DFT results

Formula & Case & Functional & Remark & Result \\
\hline
amorphous In-Ga-Zn-O (In:Ga:Zn = 1:1:2) & In atom (bonded to 5 O; to 6 O without the defect; 3.36 Å from the defect) at interstitial H (charge -1; as H on metal; nearest metals Zn at 1.7 Å, Zn at 1.7 Å, Ga at 2.5 Å, Zn at 3.0 Å and Ga at 3.2 Å) & LAK on r²SCAN geometries & such values missed their lab check, which had only other elements; a learned potential made the glass; usually not the lowest form at this charge & C_Q(¹¹⁵In) 169 MHz \\
amorphous In-Ga-Zn-O (In:Ga:Zn = 5:1:6) & In atom (bonded to 4 O and 1 H; to 5 O without the defect; 2.28 Å from the defect) at an O vacancy holding one H (charge +1; as H on metal; the missing O was bonded to 2 In and 2 Zn; nearest metals Zn at 2.0 Å, In at 2.2 Å, Zn at 2.2 Å, In at 2.3 Å and Ga at 3.7 Å) & HSE06 on r²SCAN geometries & such values missed their lab check, which had only other elements; a learned potential made the glass & C_Q(¹¹⁵In) 255 MHz \\
amorphous InGaZnO4 & In atom (bonded to 5 O; to 6 O without the defect; 2.47 Å from the defect) at an O vacancy (charge 0; the missing O was bonded to 3 In and 1 Zn; nearest metals Zn at 1.6 Å, In at 1.6 Å, In at 2.3 Å, In at 2.5 Å and Ga at 3.6 Å) & DFT (r2SCAN) & such values missed their lab check, which had only other elements; a learned potential made the glass & C_Q(¹¹⁵In) -180 MHz; η$_Q$ 0.25 \\
amorphous ternary oxide containing indium and gallium in a mole ratio of 2 to 1 & In atom (bonded to 5 O and 1 H; to 6 O without the defect; 2.17 Å from the defect) at an O vacancy holding two H (charge 0; as two H on metals; the missing O was bonded to 3 In and 1 Ga; nearest metals Ga at 1.9 Å, In at 2.2 Å, In at 2.3 Å, In at 2.5 Å and In at 3.4 Å) & LAK on r²SCAN geometries & such values missed their lab check, which had only other elements; a learned potential made the glass & C_Q(¹¹⁵In) -221 MHz \\